Computed values

Ba2 Ca1 Sr1 [Pmmm, no. 47]
functional: TM
mean atomic volume: 53.3 Å3/atom

ZnCo2In [P4/mmm]
functional: hybrid DFT (HSE06)
bulk elastic modulus: 161 GPa

As1 Bi1 La2 [R-3m, no. 166]
functional: PET-OMAD-S (machine-learned potential)
mean atomic volume: 32.3 Å3/atom

Au4PdIn [C2/m]
functional: optB86b-vdW
N(E) within ~0.2 eV of EF: 0.331 states/eV per atom

C1 Hf2 N4 [P-3m1, no. 164]
functional: evGW0@r2SCAN
calculated Eg: 3.66 eV

Sc2SnN3 [Immm]
functional: DFT (PBEsol)
formation enthalpy: -1.14 eV per atom

Al2 Pt1 Ti1 [P4/mmm, no. 123]
functional: EAM (force field)
remark: doubtful: it relaxed to a cell whose proportions differ from the given one's by over 8%
min. optical phonon freq. at Γ (imag. as negative): 99.32 1/cm

CdSiP2 [I-42d]
functional: DFT (PBEsol)
calculated Eg: 1.24 eV
observed: band gap = 2.2 eV